Relaxed structures from a DFT study of these cases:
- a Si vacancy with added 4 H near the interface of Si3N4 on Si(001)
- a Si vacancy near the interface of Si3N4 on Si(001)

They can include metastable forms and reference structures, such as a clean host or a free molecule. Learned potentials proposed many of the starting structures, and made any amorphous part.

A periodic cell (H22N72Si162, charge +2), relaxed in HSE06:
256
Lattice="11.5491 0 0 0 11.5491 0 0.5542 0.4135 28.1478" pbc="T T T"
N 6.819 3.537 0.033
N 11.369 5.042 0.109
Si 6.551 8.951 0.05
N 6.525 10.637 0.127
H 0.024 6.02 0.274
N 4.006 3.994 0.449
N 4.124 0.23 0.555
Si 9.692 0.449 0.815
Si 9.735 8.46 0.931
Si 9.899 4.54 0.998
Si 2.456 3.503 1.147
Si 5.601 3.812 1.218
Si 2.517 11.537 1.229
Si 2.805 7.717 1.366
Si 5.604 11.412 1.412
Si 5.204 7.823 1.57
Si 9.946 2.347 2.242
Si 2.102 5.659 2.38
Si 9.757 6.371 2.392
Si 5.868 5.793 2.54
Si 9.633 10.171 2.482
Si 5.955 1.912 2.58
Si 2.149 9.641 2.586
Si 2.246 1.816 2.697
Si 5.697 9.672 2.941
Si 8.006 2.122 3.741
Si 0.157 6.01 3.742
Si 0.182 2.11 3.813
Si 7.863 6.01 3.803
Si 0.087 9.839 3.794
Si 3.947 5.736 3.916
Si 7.817 9.803 3.958
Si 4.117 1.895 4.067
Si 3.822 9.701 4.238
Si 0.149 0.177 5.223
Si 7.88 0.219 5.245
Si 7.913 4.025 5.153
Si 0.156 4.052 5.159
Si 0.144 7.877 5.183
Si 4.023 3.881 5.325
Si 3.928 7.66 5.341
Si 7.833 7.843 5.271
Si 3.985 0.083 5.512
Si 9.792 0.112 6.635
Si 2.048 3.96 6.604
Si 5.993 3.962 6.59
Si 9.802 3.972 6.578
Si 5.908 7.774 6.631
Si 9.783 7.788 6.601
Si 1.999 0.136 6.722
Si 5.994 0.121 6.707
Si 2.005 7.779 6.651
Si 2.031 2.075 8.033
Si 5.952 2.074 8.016
Si 9.79 2.051 7.995
Si 2.04 5.857 8.001
Si 5.941 5.854 7.991
Si 9.785 5.864 7.993
Si 2.054 9.696 8.012
Si 5.946 9.689 8.006
Si 9.783 9.698 7.998
Si 3.993 5.861 9.338
Si 7.86 2.035 9.383
Si 11.693 2.046 9.413
Si 3.997 2.051 9.358
Si 7.846 5.829 9.364
Si 11.7 5.833 9.385
Si 4.002 9.682 9.354
Si 7.851 9.651 9.384
Si 11.705 9.655 9.391
Si 3.994 3.969 10.742
Si 4 11.621 10.671
Si 7.803 11.616 10.692
Si 11.726 11.609 10.697
Si 7.856 3.941 10.79
Si 11.723 3.959 10.802
Si 4 7.75 10.751
Si 7.83 7.712 10.763
Si 11.72 7.722 10.786
Si 9.762 11.615 11.966
Si 5.89 3.902 12.135
Si 9.801 3.975 12.144
Si 9.762 7.681 12.103
Si 2.116 11.597 12.065
Si 5.871 11.568 12.089
Si 2.12 3.962 12.175
Si 2.109 7.711 12.18
Si 5.899 7.68 12.162
Si 9.797 1.961 13.328
Si 9.693 9.685 13.278
Si 2.142 1.966 13.425
Si 5.808 1.937 13.452
Si 5.881 9.627 13.486
Si 2.087 9.686 13.467
Si 5.918 5.76 13.602
Si 9.825 5.85 13.619
Si 2.183 5.824 13.674
Si 7.837 1.921 14.579
Si 11.569 9.749 14.614
Si 11.732 1.973 14.662
Si 7.875 9.651 14.738
Si 3.977 9.566 14.932
Si 3.931 1.898 14.97
Si 7.857 5.744 14.961
Si 11.787 5.901 15.028
Si 4.106 5.685 15.173
Si 7.808 11.638 15.987
Si 11.507 11.634 16.012
Si 7.866 3.65 16.113
Si 11.715 3.769 16.138
Si 7.967 7.775 16.169
Si 11.746 8.054 16.196
Si 3.915 11.466 16.326
Si 4.354 7.695 16.481
H 2.38 8.76 16.541
Si 4.007 3.646 16.609
N 1.558 8.941 17.144
Si 9.643 0.643 17.348
Si 9.798 3.142 17.336
H 9.655 9.741 17.332
Si 1.728 10.819 17.288
Si 9.822 8.241 17.438
Si 6.018 11.586 17.494
Si 6.271 8.401 17.604
Si 6.174 3.138 17.68
Si 1.826 3.438 17.765
H 0.955 6.831 17.881
N 3.606 7.509 18.096
N 6.207 10.035 18.29
H 2.441 1.25 18.446
N 6.274 1.478 18.507
Si 1.968 7.692 18.58
N 1.69 1.89 18.67
N 9.789 4.068 18.88
N 1.301 4.649 18.926
N 6.647 4.279 18.952
N 6.141 7.324 18.964
H 6.918 10.074 19.028
N 4.075 5.165 19.393
Si 4.573 6.826 19.378
H 6.963 6.985 19.438
Si 9.982 11.122 19.441
H 3.353 9.511 19.461
N 11.238 9.817 19.647
Si 1.272 10.395 19.559
Si 8.22 4.088 19.683
Si 11.31 4.401 19.749
Si 9.857 8.681 19.723
N 2.467 9.187 19.846
Si 0.708 1.558 20.055
Si 2.447 5.239 20.097
Si 6.433 1.724 20.242
Si 5.364 4.32 20.181
N 1.831 6.87 20.17
N 8.82 10.076 20.165
N 10.675 0.884 20.264
H 9.998 1.626 20.446
N 7.849 2.64 20.632
N 11.938 3.06 20.646
N 5.11 2.743 20.706
H 4.122 10.711 20.873
N 1.46 11.634 20.944
N 9.2 7.775 21.032
N 8.377 5.078 21.105
N 4.239 7.285 21.1
H 6.108 8.764 21.058
Si 2.692 7.982 21.172
N 10.97 5.224 21.272
H 0.616 11.362 21.462
N 6.027 0.645 21.552
Si 8.334 9.258 21.645
N 2.905 4.696 21.715
N 5.708 5.147 21.659
H 6.537 5.723 21.7
Si 9.561 6.2 21.727
N 6.616 9.323 21.739
N 4.015 10.599 21.88
Si 8.29 3.62 22.013
Si 11.206 3.625 22.05
Si 4.919 1.887 22.184
Si 4.241 5.849 22.17
N 3.171 1.766 22.293
Si 5.74 10.673 22.342
Si 2.738 11.67 22.339
N 9.782 2.845 22.4
H 11.418 8.872 22.454
Si 2.472 3.323 22.737
N 2.265 8.336 22.749
H 10.871 0.448 22.881
N 11.207 8.004 22.928
N 0.813 3.157 23.176
N 8.947 9.584 23.256
N 9.267 6.438 23.454
N 7.967 3.844 23.716
Si 1.091 7.541 23.702
N 5.425 2.078 23.839
Si 9.781 8.108 23.839
N 2.11 10.997 23.79
N 10.869 11.605 23.819
N 8.225 1.006 23.891
Si 9.102 2.481 23.933
N 4.187 6.096 23.881
N 1.375 5.922 24.006
N 6.073 10.884 24.032
Si 2.639 9.353 24.134
H 4.384 7.975 24.169
Si 9.21 11.128 24.215
N 3.099 3.661 24.274
Si 6.59 0.942 24.488
Si 8.36 5.351 24.513
H 0.597 5.465 24.481
N 4.264 8.927 24.513
Si 2.81 5.321 24.722
Si 12.001 2.863 24.813
Si 0.782 11.653 24.778
N 7.019 6.338 24.893
Si 5.45 5.734 25.001
N 10.304 2.603 25.058
Si 4.427 2.873 25.052
N 1.385 8.546 25.096
Si 5.519 9.803 25.267
N 1.287 1.59 25.514
N 10.104 8.448 25.527
N 5.182 4.229 25.758
N 11.949 4.214 25.853
N 8.792 10.865 25.872
N 9.085 4.909 26.035
N 11.908 10.763 26.109
N 6.559 1.047 26.217
Si 11.684 9.084 26.173
N 3.902 1.793 26.293
Si 10.325 3.798 26.256
N 6.963 8.867 26.274
Si 8.811 9.25 26.355
N 2.783 5.417 26.462
N 5.151 6.599 26.546
Si 6.748 7.11 26.455
N 4.696 10.615 26.481
Si 2.289 1.778 26.945
Si 5.001 0.668 26.988
H 3.985 10.084 26.964
Si 7.978 0.407 27.064
Si 4.408 5.134 27.062
Si 1.4 4.642 27.153
H 10.332 3.27 27.622
Si 8.543 5.089 27.705
N 7.752 6.593 27.702
Si 11.983 11.095 27.804
N 9.021 1.341 27.92
N 2.042 3.244 27.918
N 11.605 9.259 27.95
N 2.01 11.93 27.977
H 7.723 2.987 28.139
H 8.348 7.317 28.092
H 2.98 8.294 28.08
N 8.836 9.001 28.051

A periodic cell (H22N72Si162, charge +1, net moment 1 μB), relaxed in HSE06:
256
Lattice="11.5491 0 0 0 11.5491 0 0.5542 0.4135 28.1478" pbc="T T T"
N 6.87 3.535 0.035
Si 6.559 8.947 0.044
N 11.412 5.012 0.12
N 6.547 10.634 0.124
H 0.098 5.984 0.276
N 4.046 3.941 0.476
N 4.154 0.22 0.58
Si 9.71 0.455 0.806
Si 9.924 4.553 0.988
Si 9.718 8.474 0.969
Si 2.492 3.46 1.153
Si 5.649 3.799 1.218
Si 2.547 11.517 1.24
Si 2.82 7.718 1.342
Si 5.641 11.408 1.417
Si 5.212 7.828 1.556
Si 9.964 2.365 2.219
Si 2.128 5.655 2.346
Si 9.773 6.391 2.375
Si 5.889 5.803 2.513
Si 9.634 10.205 2.486
Si 5.992 1.911 2.576
Si 2.167 9.634 2.578
Si 2.269 1.8 2.707
Si 5.715 9.672 2.933
Si 8.036 2.153 3.722
Si 0.186 6.048 3.699
Si 0.2 2.141 3.785
Si 7.877 6.046 3.771
Si 0.102 9.876 3.764
Si 3.967 5.765 3.885
Si 7.826 9.842 3.951
Si 4.147 1.923 4.055
Si 3.838 9.73 4.221
Si 0.181 4.1 5.103
Si 7.928 4.071 5.109
Si 0.168 7.919 5.136
Si 0.165 0.216 5.187
Si 7.893 0.263 5.22
Si 7.852 7.881 5.237
Si 4.045 3.919 5.297
Si 3.946 7.692 5.311
Si 4.003 0.116 5.492
Si 6.019 4.021 6.55
Si 9.827 4.044 6.505
Si 9.81 7.85 6.544
Si 9.81 0.167 6.59
Si 2.06 4.021 6.555
Si 2.019 7.838 6.607
Si 5.927 7.832 6.588
Si 2.009 0.194 6.682
Si 6.012 0.176 6.675
Si 9.81 2.135 7.902
Si 2.051 5.921 7.949
Si 5.963 5.923 7.94
Si 9.814 5.934 7.917
Si 9.803 9.758 7.94
Si 2.034 2.143 7.978
Si 5.973 2.135 7.967
Si 5.967 9.747 7.962
Si 2.063 9.759 7.966
Si 4.006 2.14 9.281
Si 7.907 2.13 9.297
Si 11.68 2.136 9.337
Si 4.007 5.944 9.269
Si 7.886 5.933 9.28
Si 11.707 5.917 9.323
Si 7.88 9.73 9.324
Si 11.71 9.734 9.341
Si 4.016 9.763 9.293
Si 4.012 0.172 10.583
Si 7.882 0.17 10.593
Si 11.705 0.163 10.616
Si 7.873 4.05 10.676
Si 11.706 4.045 10.726
Si 3.998 4.056 10.661
Si 4.016 7.832 10.68
Si 7.877 7.8 10.702
Si 11.723 7.802 10.728
Si 2.096 0.191 11.941
Si 5.94 0.203 11.918
Si 5.92 4.054 12.012
Si 9.788 11.665 11.959
Si 2.107 4.061 12.069
Si 9.774 4.064 12.057
Si 2.116 7.811 12.097
Si 5.933 7.791 12.06
Si 9.787 7.771 12.081
Si 9.764 2.064 13.244
Si 6.008 9.823 13.236
Si 2.129 2.089 13.332
Si 5.865 2.108 13.307
Si 9.789 9.741 13.334
Si 2.074 9.835 13.303
Si 5.9 5.879 13.517
Si 2.137 5.908 13.568
Si 9.776 5.906 13.556
Si 7.829 2.005 14.539
Si 11.694 2.07 14.546
Si 4.07 9.944 14.513
Si 7.867 9.722 14.676
Si 11.706 9.766 14.687
Si 3.992 2.183 14.788
Si 7.805 5.826 14.912
Si 11.737 5.897 14.924
Si 4.047 5.855 15.048
Si 4.166 8.123 15.899
Si 7.883 11.7 15.934
Si 11.549 11.755 15.917
Si 4.191 11.759 15.98
Si 7.847 3.728 16.084
Si 11.694 3.812 16.09
Si 7.772 7.851 16.143
Si 11.777 7.931 16.185
H 1.31 0.325 16.629
Si 3.986 3.812 16.563
H 9.633 9.808 17.105
Si 9.701 0.717 17.299
Si 9.784 3.181 17.294
Si 9.731 8.319 17.311
Si 2.343 8.363 17.262
Si 6.066 11.673 17.401
Si 5.893 8.481 17.452
H 1.824 10.727 17.515
Si 6.154 3.2 17.654
Si 1.796 3.484 17.743
H 2.284 1.231 18.183
N 2.206 10.052 18.191
N 5.993 10.094 18.185
H 3.178 10.345 18.326
N 6.272 1.527 18.465
N 1.689 1.927 18.611
N 2.751 7.319 18.55
N 5.629 7.324 18.717
H 6.362 6.625 18.79
N 9.786 4.019 18.881
H 11.576 7.254 18.938
N 6.623 4.318 18.952
N 1.274 4.665 18.956
H 6.64 10.038 18.976
Si 4.174 6.769 19.42
N 11.198 9.915 19.358
Si 9.995 11.194 19.401
N 3.984 5.05 19.46
Si 1.358 7.304 19.577
Si 9.859 8.739 19.612
Si 8.206 4.076 19.68
Si 11.3 4.299 19.778
Si 1.258 10.147 19.825
Si 0.839 1.45 20.074
N 8.847 10.116 20.146
N 10.749 0.895 20.237
Si 6.421 1.686 20.232
Si 5.348 4.268 20.204
Si 2.431 4.893 20.313
H 10.119 1.641 20.512
N 1.717 8.739 20.527
N 7.819 2.635 20.624
N 5.095 2.676 20.707
N 0.515 3.001 20.685
N 1.682 11.557 20.738
N 1.739 6.348 20.885
H 4.04 10.227 20.91
N 9.322 7.788 20.977
N 8.379 5.07 21.086
H 6.152 8.623 21.109
N 4.171 7.149 21.182
N 10.929 5.105 21.29
N 6.011 0.566 21.524
H 6.529 5.741 21.607
Si 2.61 7.725 21.556
Si 8.396 9.244 21.605
N 5.774 5.072 21.67
Si 9.579 6.178 21.692
N 6.669 9.256 21.714
N 3.089 4.368 21.836
N 4.022 10.396 21.913
Si 8.303 3.608 22
Si 11.246 3.534 22.073
Si 4.896 1.79 22.178
Si 4.289 5.681 22.227
Si 2.687 11.476 22.242
Si 5.737 10.582 22.314
N 3.176 1.577 22.378
N 9.789 2.788 22.373
H 11.612 8.803 22.564
H 11.016 11.62 22.816
Si 2.506 3.106 22.862
N 11.319 7.973 23.061
N 2.423 8.092 23.13
N 0.822 3.058 23.23
N 8.996 9.559 23.233
N 9.274 6.446 23.419
N 8.009 3.825 23.707
N 5.447 2.03 23.829
Si 9.828 8.098 23.841
N 2.093 10.845 23.794
N 10.896 11.551 23.823
N 8.233 0.958 23.871
Si 9.115 2.428 23.906
N 4.224 5.944 23.924
Si 1.118 7.433 23.951
N 6.079 10.821 24.018
N 1.37 5.793 24.118
Si 9.238 11.095 24.196
H 4.433 7.931 24.263
Si 2.675 9.262 24.332
N 3.087 3.524 24.394
Si 6.6 0.884 24.462
Si 8.395 5.342 24.488
H 0.617 5.288 24.578
N 4.309 8.838 24.699
Si 2.837 5.2 24.766
Si 0.804 11.555 24.779
Si 11.993 2.755 24.856
N 7.041 6.301 24.899
Si 5.495 5.641 25.034
N 10.286 2.537 25.071
Si 4.473 2.791 25.087
N 1.41 8.451 25.331
Si 5.573 9.771 25.304
N 1.304 1.494 25.538
N 10.101 8.411 25.559
N 5.236 4.141 25.8
N 11.954 4.092 25.919
N 8.807 10.84 25.862
N 9.123 4.906 26.014
N 11.894 10.726 26.147
N 6.58 1.01 26.199
N 3.933 1.723 26.323
Si 10.31 3.74 26.259
N 6.986 8.84 26.289
Si 11.664 9.052 26.265
Si 8.821 9.23 26.364
N 2.82 5.338 26.503
Si 6.771 7.075 26.456
N 4.757 10.577 26.531
N 5.194 6.518 26.575
Si 5.045 0.628 27.013
Si 2.316 1.716 26.951
H 4.048 10.034 27.002
Si 8.002 11.937 27.045
Si 4.445 5.061 27.084
Si 1.426 4.571 27.179
H 10.238 3.248 27.634
Si 8.587 5.09 27.687
N 7.79 6.588 27.702
Si 11.996 11.084 27.829
N 9.034 1.323 27.912
N 2.074 3.179 27.947
N 11.599 9.262 28.025
N 2.035 11.885 28.001
H 7.766 2.982 28.129
H 8.386 7.319 28.078
H 2.995 8.315 28.06
N 8.842 9.002 28.068

A periodic cell (H22N72Si162), relaxed in HSE06:
256
Lattice="11.5491 0 0 0 11.5491 0 0.5542 0.4135 28.1478" pbc="T T T"
N 6.872 3.534 0.039
Si 6.557 8.945 0.034
N 11.414 5.009 0.123
N 6.546 10.632 0.122
H 0.097 5.982 0.272
N 4.046 3.936 0.477
N 4.155 0.222 0.579
Si 9.709 0.454 0.802
Si 9.923 4.555 0.989
Si 9.716 8.476 0.964
Si 2.492 3.456 1.151
Si 5.649 3.799 1.218
Si 2.548 11.516 1.238
Si 2.824 7.718 1.344
Si 5.642 11.408 1.413
Si 5.216 7.83 1.555
Si 9.965 2.364 2.218
Si 2.132 5.654 2.346
Si 9.776 6.394 2.375
Si 5.892 5.805 2.512
Si 9.636 10.205 2.485
Si 5.994 1.911 2.575
Si 2.172 9.635 2.579
Si 2.271 1.799 2.708
Si 5.719 9.674 2.932
Si 8.038 2.154 3.724
Si 0.191 6.051 3.699
Si 0.203 2.143 3.785
Si 7.881 6.047 3.772
Si 0.107 9.879 3.764
Si 3.971 5.767 3.886
Si 7.83 9.844 3.951
Si 4.15 1.924 4.055
Si 3.843 9.733 4.221
Si 0.188 4.102 5.104
Si 7.934 4.073 5.112
Si 0.176 7.923 5.136
Si 0.171 0.218 5.189
Si 7.899 0.264 5.223
Si 7.859 7.883 5.239
Si 4.051 3.921 5.298
Si 3.954 7.696 5.311
Si 4.009 0.118 5.494
Si 9.835 4.048 6.508
Si 9.819 7.854 6.544
Si 9.817 0.17 6.593
Si 2.068 4.023 6.558
Si 6.025 4.024 6.554
Si 2.028 7.843 6.609
Si 5.933 7.836 6.59
Si 2.016 0.197 6.685
Si 6.018 0.178 6.679
Si 9.82 2.139 7.907
Si 5.971 5.928 7.944
Si 9.826 5.94 7.918
Si 9.814 9.761 7.944
Si 2.045 2.146 7.982
Si 5.982 2.138 7.971
Si 2.062 5.926 7.95
Si 2.073 9.762 7.971
Si 5.976 9.75 7.968
Si 4.016 2.144 9.288
Si 7.917 2.135 9.301
Si 11.692 2.139 9.343
Si 4.015 5.95 9.276
Si 7.898 5.943 9.279
Si 11.72 5.922 9.325
Si 7.891 9.732 9.327
Si 11.722 9.737 9.347
Si 4.025 9.767 9.301
Si 4.025 0.176 10.593
Si 7.898 0.173 10.595
Si 11.72 0.166 10.623
Si 4.008 4.062 10.668
Si 7.888 4.063 10.672
Si 11.724 4.051 10.729
Si 4.024 7.838 10.691
Si 7.887 7.804 10.709
Si 11.736 7.805 10.735
Si 5.96 0.209 11.92
Si 2.11 0.192 11.953
Si 5.939 4.078 12.009
Si 9.803 11.664 11.965
Si 2.121 4.063 12.083
Si 9.79 4.073 12.052
Si 2.125 7.817 12.112
Si 5.944 7.804 12.071
Si 9.8 7.773 12.086
Si 9.794 2.074 13.236
Si 2.153 2.089 13.348
Si 5.906 2.132 13.288
Si 9.807 9.74 13.343
Si 2.079 9.841 13.324
Si 6.018 9.834 13.251
Si 5.904 5.893 13.533
Si 2.145 5.912 13.585
Si 9.792 5.904 13.561
Si 7.864 2.017 14.53
Si 4.085 9.938 14.525
Si 11.709 2.059 14.557
Si 7.886 9.721 14.684
Si 11.712 9.75 14.713
Si 4.055 2.202 14.761
Si 7.82 5.835 14.914
Si 11.743 5.904 14.941
Si 4.051 5.885 15.075
Si 7.916 11.713 15.923
Si 11.528 11.747 15.932
Si 4.149 8.152 15.952
Si 4.243 11.78 15.976
Si 7.862 3.734 16.083
Si 11.703 3.806 16.093
Si 7.79 7.85 16.156
Si 11.834 7.921 16.219
Si 3.999 3.812 16.561
H 1.226 0.343 16.702
H 3.049 0.3 16.837
H 9.653 9.798 17.104
Si 9.699 0.707 17.314
Si 9.792 3.172 17.298
Si 9.761 8.309 17.313
Si 2.367 8.493 17.366
Si 6.122 11.675 17.381
Si 5.912 8.496 17.463
H 1.92 10.738 17.588
Si 6.166 3.201 17.652
Si 1.799 3.455 17.752
H 2.292 1.203 18.243
N 2.148 9.997 18.242
N 6.115 10.102 18.161
N 6.292 1.533 18.459
N 1.685 1.913 18.632
N 2.749 7.316 18.564
N 5.631 7.341 18.731
H 6.372 6.654 18.828
N 9.789 4.014 18.886
H 11.572 7.227 18.944
H 6.833 10.053 18.891
N 6.631 4.318 18.953
N 1.28 4.642 18.959
Si 4.168 6.782 19.42
Si 9.977 11.18 19.43
N 3.993 5.054 19.461
N 11.159 9.911 19.453
Si 1.353 7.304 19.583
Si 9.848 8.74 19.621
Si 8.21 4.072 19.682
Si 11.306 4.293 19.782
Si 1.29 10.124 19.759
Si 0.821 1.432 20.088
N 8.788 10.107 20.136
N 10.717 0.907 20.24
Si 6.42 1.683 20.225
Si 5.352 4.271 20.201
Si 2.438 4.891 20.305
H 10.088 1.673 20.451
N 7.816 2.633 20.632
N 1.663 8.724 20.562
N 5.095 2.676 20.701
N 0.502 2.992 20.694
N 1.65 11.545 20.745
N 1.738 6.332 20.886
H 4.019 10.234 20.888
N 9.303 7.786 20.989
N 8.374 5.067 21.09
H 6.145 8.656 21.067
N 4.164 7.145 21.191
N 10.923 5.104 21.292
N 6.004 0.564 21.521
H 6.519 5.748 21.607
Si 2.597 7.722 21.551
Si 8.371 9.239 21.602
N 5.774 5.068 21.675
Si 9.573 6.176 21.692
N 6.645 9.238 21.733
N 3.09 4.361 21.835
N 4.005 10.396 21.894
Si 8.292 3.609 22.005
Si 11.238 3.533 22.074
Si 4.883 1.785 22.166
Si 4.283 5.68 22.222
Si 2.662 11.469 22.214
Si 5.716 10.577 22.301
N 3.166 1.571 22.376
N 9.779 2.798 22.388
H 11.608 8.736 22.476
H 11.016 11.598 22.812
Si 2.499 3.101 22.855
N 11.315 7.965 23.062
N 2.425 8.077 23.135
N 0.814 3.059 23.235
N 8.982 9.558 23.233
N 9.266 6.444 23.422
N 7.995 3.823 23.717
N 5.438 2.028 23.823
Si 9.823 8.1 23.83
N 2.087 10.842 23.79
N 10.889 11.55 23.82
N 8.225 0.956 23.872
Si 9.105 2.428 23.911
N 4.22 5.937 23.926
Si 1.114 7.43 23.947
N 6.065 10.82 24.012
N 1.363 5.79 24.126
Si 9.232 11.093 24.188
H 4.427 7.932 24.259
Si 2.667 9.259 24.321
N 3.078 3.518 24.394
Si 6.59 0.881 24.452
Si 8.39 5.341 24.487
H 0.607 5.282 24.575
N 4.3 8.835 24.703
Si 2.832 5.194 24.762
Si 0.801 11.549 24.771
Si 11.985 2.749 24.856
N 7.035 6.297 24.903
Si 5.49 5.636 25.031
N 10.277 2.53 25.079
Si 4.466 2.787 25.079
N 1.405 8.447 25.331
Si 5.564 9.772 25.296
N 1.296 1.488 25.539
N 10.098 8.409 25.554
N 5.232 4.134 25.8
N 11.947 4.083 25.926
N 8.804 10.839 25.86
N 9.121 4.907 26.017
N 11.89 10.724 26.144
N 6.576 1.006 26.194
N 3.928 1.72 26.321
Si 10.303 3.736 26.261
N 6.983 8.837 26.289
Si 11.66 9.05 26.257
Si 8.819 9.228 26.357
N 2.816 5.331 26.504
Si 6.764 7.072 26.455
N 4.759 10.573 26.535
N 5.19 6.512 26.579
Si 2.312 1.712 26.946
Si 5.042 0.626 27.009
H 4.037 10.035 26.992
Si 7.998 11.935 27.038
Si 4.442 5.054 27.082
Si 1.424 4.565 27.179
H 10.228 3.251 27.64
Si 8.586 5.092 27.687
N 7.784 6.587 27.705
Si 11.994 11.081 27.823
N 9.027 1.32 27.913
N 2.071 3.173 27.949
N 11.597 9.261 28.022
N 2.034 11.882 28.001
H 7.767 2.982 28.13
H 8.382 7.32 28.075
H 2.997 8.315 28.062
N 8.84 9 28.064
